First-principles data

With PBEsol, we obtain for CsRbTe2 (Pmc21) a volume of 40.5 A^3/atom.

With LDA, we obtain for LuZrTi2P2 (I4mm) a volume of 16.2 A^3/atom.